DFT results

[r2SCAN meta-GGA] orthorhombic calcium yttrium oxide Ca2YO3 (Immm): bulk modulus = 131 GPa
[r2SCAN+rVV10] cubic Mg-Pd-Bi compound MgPdBi (F-43m): spin polarization of the current (negative for minority spin) = 0.00 %, rms Fermi velocity = 9.36 10⁵ m/s, minimum plasma frequency over all directions = 6.15 eV, ρλ = 12.6 10⁻¹⁶ Ω m², ρλ figure of merit along the optimum axis = 12.6 10⁻¹⁶ Ω m², worst-axis ρλ product = 12.6 10⁻¹⁶ Ω m²
[r2SCAN meta-GGA] monoclinic potassium niobium oxide KNb3O8 (P21/c): density = 4.64 g/cm3, signed distance to the hull of all other phases (positive above) = 30 meV per atom, atomization energy per atom = 6.40 eV atom⁻¹
[r2SCAN meta-GGA] tetragonal sodium niobium fluoride Na2NbF6 (P42/mnm) (remark: the magnetic order is undecided): maximum local magnetic moment = 0.47 μB, saturation magnetization = 0.09 T, ferromagnetic stabilization energy relative to the lowest competing magnetic order = 0.0 meV per magnetic atom